At the PET-MAD-S 1.6 (machine-learned potential) level, Ta2Zn (Fmmm) shows a volume of 16.7 Å³ per atom.